r²SCAN ΔSCF on HSE06 geometries predicts that a Si atom (bonded to 2 O at 1.59 to 1.61 Å, 1 F at 1.61 Å and 1 Si at 2.38 Å; bonded to the added F; 0.6 Å into the Si from the interface) at a regular Si-Si bond with added 2 F (charge 0; 1.1 Å into the Si from the interface) in a stack of (001)Si/SiO₂ structure (model no. 2) (remark: atoms' shifts narrowly missed their lab check; one small model of the interface; the frozen core made Si's shifts 12% too large in test molecules) has a ΔBE(Si 2p) vs. the interior mean of defect-free Si of 2.76 eV.